Calculated properties

Compound	Symmetry	System	Functional	Remark	Mean electron effective mass [electron masses]
Ga4Se4TeS	Pmm2, orthorhombic	superlattice period 2 + 2	r2SCAN	-	0.48
NbScN2	R3m, rhombohedral	-	HSE06	-	0.63
Mg2SeS	Pca21, orthorhombic	superlattice period 2 + 2	r2SCAN	-	0.24
SrBaC4	Cm, monoclinic	superlattice period 1 + 1	rSCAN	-	0.54
Mg4Ca2Se3S3	P2/m, monoclinic	superlattice period 1 + 1	LDA	doubtful	0.43
SnMgPAs	Cc, monoclinic	-	HSE06	-	0.12
MoTaO4	P2/m	-	r2SCAN+D3(BJ)	-	0.89
Bi2Sn4RbCs3Sb2	Cm, monoclinic	superlattice period 1 + 1	r2SCAN	doubtful: the gap is so narrow that the bands may be inverted	0.32
In3P2As	I-4m2, tetragonal	-	r2SCAN	-	0.05
silver dicyanamide	Cmcm, orthorhombic	-	rev-vdW-DF2	doubtful: it relaxed to a cell whose proportions differ from the given one's by over 8%	0.40
Al2MgSe4	I-4, tetragonal	-	PBEsol	-	0.24
Lu2TaNbO8	C2	1 + 1 superlattice	HSE06	-	3.12